With rev-vdW-DF2, we obtain for H loss from CHOH* to give HCO* and H* on Si-terminated C49-TiSi2(021) (a axis shortest, b axis longest) a d_TS(O-H), breaking bond of 1.28 Å, an abs(ν_imag) at the TS, rigid slab of 1261 1/cm, a q_ads(TS), net Bader charge of -1.33 e and a ZPE(TS) − ZPE(reactant state) of -0.20 eV. Calculations on the elementary step H2O* → OH* + H* at the Al/Sc-terminated (111) surface of Al3Sc with rev-vdW-DF2 yield a d_TS(O-H), breaking bond of 1.38 Å, an abs(ν_imag) at the TS, rigid slab of 1237 1/cm, a q_ads(TS), net Bader charge of -0.80 e and a ZPE(TS) − ZPE(reactant state) of -0.19 eV.